GaAl4Sb5 (Cm, No. 8), neutral antimony antisite on the aluminum site (Sb_Al) (site 2 of 2), 50-atom host supercell by HSE03 (remark: doubtful) -> calculated widest band gap in the vicinity of the Fermi level 0.729 eV, calculated gap between the highest occupied and lowest unoccupied levels 0.729 eV [lab value: Al0.8Ga0.2Sb (alloy, F-43m): band gap 1.49 eV (300 K, cast ingot, p-type 8.6e17 to 2.8e18 cm-3, optical)]